DFT results

| Compound | Symmetry | Method | Mean distance from the C site to its 4 nearest neighbours [Å] |
|---|---|---|---|
| ordered Sn₂.₅Si₀.₅C₂ | Cm | r2SCAN | 2.113 |